DFT results

Q: What does PBEsol on HSE06 geometries give for interstitial H (charge +1; 0.1 Å into the amorphous SiO2 from the interface; nearest its centre are H at 0.0 Å, Si at 1.5 Å and O at 2.3 Å) in a stack of SiO2 on Si(110) (remark: atoms' shifts narrowly missed their lab check; one small model of the interface)?
A: The O 1s ΔBE due to the defect (initial state, single atom, r = 3.2 Å from the defect centre) is 0.86 eV, the Si 2p ΔBE due to the defect (initial state, single atom, r = 3.2 Å from the defect centre) is 0.29 eV, the initial-state O 1s core-electron binding energy shift (ΔCEBE) induced by the defect on one atom lying 3.3 Å from its centre, the lower in value of 2 classes at that radius is 0.28 eV, the defect-induced initial-state O 1s binding-energy shift for one atom 3.3 Å from the defect center (higher-valued of 2 site types at that distance) is 0.35 eV, the Si 2p ΔBE due to the defect (initial state, single atom, r = 3.3 Å from the defect centre) is 0.24 eV and the Si 2p ΔBE due to the defect (initial state, single atom, r = 3.4 Å from the defect centre) is 0.27 eV.

Task: estimate the PBE0-D3(BJ)//ωB97X-D3(BJ) result for the gas-phase oxidative addition Pt(acac)2 + CH3CH2I → Pt(C2H5)(acac)2I (acac: acetylacetonate) (remark: the same calculation in ωB97M-V missed its lab check on activation energies; backside and radical paths weren't searched).
Answer: ΔH‡(298 K) relative to separated reactants on the singlet surface 169.8 kJ/mol